PW91 predicts that CuGe₄Se₂Te₃ (Cm) has a mean density of states in a window of roughly ±0.2 eV centred on E_F of 0.375 states/eV per atom. DFT (PBEsol) gives NiPdCo₆ (Pm) (under biaxial strain of -4.5% in the (001) plane, other dimensions fixed) a mean density of states in a window of roughly ±0.2 eV centred on E_F of 1.037 states/eV per atom, a spin polarization near the Fermi level of -67.19 %, a largest on-site spin moment of 1.597 Bohr magnetons and a mean biaxial stress (tension positive) of -34.14 GPa. rSCAN gives ordered Ba₀.₅Sr₀.₅NbO₃ (P4/mmm) a mean density of states in a window of roughly ±0.2 eV centred on E_F of 0.254 states/eV per atom. WC predicts that cubic Laves phase Ir₂La (remark: doubtful) has a mean density of states in a window of roughly ±0.2 eV centred on E_F of 0.559 states/eV per atom. DFT (PBE) predicts that VNi₂Si (Pmm2) has a mean density of states in a window of roughly ±0.2 eV centred on E_F of 0.748 states/eV per atom, an average v_F of 2.604 10⁵ m/s, a shear modulus (VRH average) of 57.76 GPa, an aggregate Young's modulus Y (VRH) of 157.9 GPa, a VRH Poisson's ratio of 0.367 and a longitudinal acoustic velocity (polycrystalline average) of 6.269 km s⁻¹. optB88-vdW gives cubic perovskite CoSrO₃ (-2.4% biaxial strain parallel to (001)) a mean density of states in a window of roughly ±0.2 eV centred on E_F of 0.678 states/eV per atom, a spin polarization near the Fermi level of -75.06 % and a largest on-site spin moment of 1.832 Bohr magnetons. Experiment gives unstrained CoSrO3 (cubic perovskite, Pm-3m) an ordered moment of 2.1 μB (polycrystal, for Co, electrochemical synthesis). DFT (PBEsol) gives Ga₂NAs (R3m) (+1.5% [11̄00] uniaxial strain) a mean density of states in a window of roughly ±0.2 eV centred on E_F of 0.135 states/eV per atom. DFT (LDA) predicts that hexagonal FeSe (P6₃/mmc) (+0.75% biaxial strain parallel to (0001)) has a mean density of states in a window of roughly ±0.2 eV centred on E_F of 1.186 states/eV per atom, an average v_F of 2.843 10⁵ m/s, a spin polarization near the Fermi level of -43.11 % and a largest on-site spin moment of 2.121 Bohr magnetons. DFT (PBEsol) gives AlNi (Cmcm) a mean density of states in a window of roughly ±0.2 eV centred on E_F of 0.418 states/eV per atom, an average v_F of 6.167 10⁵ m/s, an intraband plasma frequency ω_p (isotropic average) of 6.272 eV and a ⟨ρλ⟩ (orientational average) of 8.714 10⁻¹⁶ Ω m². DFT (PBEsol) predicts that TaZr₂HfSi₄ (Pmmm) has a mean density of states in a window of roughly ±0.2 eV centred on E_F of 0.498 states/eV per atom. DFT (PBE) predicts that LaPt2GeSn (Pmm2) (+3% uniaxial strain along [001]) has a mean density of states in a window of roughly ±0.2 eV centred on E_F of 0.599 states/eV per atom. DFT (PBE) gives NiAs-type NiS a mean density of states in a window of roughly ±0.2 eV centred on E_F of 0.626 states/eV per atom and an average v_F of 3.628 10⁵ m/s. DFT (r2SCAN) predicts that ordered Ta₀.₆Nb₀.₄C (Cm) has a mean density of states in a window of roughly ±0.2 eV centred on E_F of 0.766 states/eV per atom. DFT (PBE) gives Ti6SiSb (P-6m2) (at 7.5 GPa) a mean density of states in a window of roughly ±0.2 eV centred on E_F of 1.062 states/eV per atom. DFT (PBE) gives Pb₅SnSi₂ (P3m1) (1.5 GPa) a mean density of states in a window of roughly ±0.2 eV centred on E_F of 0.252 states/eV per atom. PBE+D3(BJ) predicts that Ti3Se5Te (P3m1) has a mean density of states in a window of roughly ±0.2 eV centred on E_F of 0.370 states/eV per atom. rev-vdW-DF2 predicts that Pd₂BaSb₂ (P4/mmm) has a mean density of states in a window of roughly ±0.2 eV centred on E_F of 0.512 states/eV per atom. rev-vdW-DF2 predicts that ZrNbMo2N4 (P2/m) (-1.5% biaxial strain in the (001) plane) has a mean density of states in a window of roughly ±0.2 eV centred on E_F of 0.305 states/eV per atom. DFT (LDA) gives NbO2 (I41/amd) (-1% biaxial strain in the (110) plane) a mean density of states in a window of roughly ±0.2 eV centred on E_F of 0.231 states/eV per atom, a strain energy per atom of 1.990 meV/atom and a mean biaxial stress (tension positive) of -2.890 GPa. DFT (PBE) predicts that CuInOTe (Pmm2) (constrained to the ScCuOTe lattice) (remark: doubtful) has a mean density of states in a window of roughly ±0.2 eV centred on E_F of 0.281 states/eV per atom. BLYP gives GaSb (R3̄m) (2 GPa) (remark: doubtful: it relaxed to a cell whose proportions differ from the given one's by over 8%) a mean density of states in a window of roughly ±0.2 eV centred on E_F of 0.597 states/eV per atom and an average v_F of 10.10 10⁵ m/s. DFT (LDA) predicts that MgY4ScRu2 (R-3m) has a mean density of states in a window of roughly ±0.2 eV centred on E_F of 1.095 states/eV per atom. DFT (r2SCAN) gives Ag₃LaSi₂ (P6/mmm) a mean density of states in a window of roughly ±0.2 eV centred on E_F of 0.387 states/eV per atom. DFT (PBE) gives ordered Si₁.₅Ge₀.₅C (P3m1) a mean density of states in a window of roughly ±0.2 eV centred on E_F of 0.202 states/eV per atom.